First-principles data

| crystal | system | functional | remark | activation energy for reaction out of the adsorbed state from the Arrhenius equation at 250 °C [eV] | log10 of the pre-exponential factor for the reaction from the adsorbed state in s⁻¹ at 250 °C | log10[k(250 °C)/s⁻¹] for the adsorbed precursor state reacting | log10 of the reaction probability per impingement at T = 250 °C |
|---|---|---|---|---|---|---|---|
| methylated amorphous SiO2 (a model of SiOCH), with 2.8 Si-CH3 and 1.4 OH per nm² | reaction OH* + Hthd → thd* + H2O (Hthd = 2,2,6,6-tetramethyl-3,5-heptanedione (enol)), 1.45 nm² cell, gas at 10 Pa | transition-state theory on r2SCAN+rVV10 | this method missed its lab check on sticking probabilities; a higher saddle may lie on the way; one patch of a glass that a learned potential made; the slab may have a lower form | 1.88 | 11.8 | -6.4 | -15.9 |